Computed values

Q: What does HSE06 on r2SCAN geometries give for an O atom (bonded to 1 In, 1 Ga and 1 Zn; 3.42 Å from the defect) at interstitial H (charge -1; as H on metal; nearest metals Ga at 1.6 Å, In at 2.6 Å, Zn at 2.7 Å, In at 3.4 Å and Ga at 3.6 Å) in amorphous InGaZnO4 with a low mass density of 4.75 g cm⁻³ (remark: such values missed their lab check; a learned potential made the glass; usually not the lowest form at this charge)?
A: The quadrupole coupling C_Q of ¹⁷O is 4.71 MHz.